{"formula": "orthorhombic Ti₂IrAl₅ intermetallic", "sg": "No. 21", "xc": "PBEsol+DMFT", "largest paramagnetic-state d-shell local moment at long times [μB]": 0.138, "max. instantaneous d moment [μB]": 1.627, "ratio of the quasiparticle effective mass to the band mass": 1.095}
{"formula": "trigonal RuCu₃Ni₂ intermetallic", "sg": "No. 156", "xc": "PBEsol+DMFT", "largest paramagnetic-state d-shell local moment at long times [μB]": 0.350, "max. instantaneous d moment [μB]": 1.544, "ratio of the quasiparticle effective mass to the band mass": 1.873}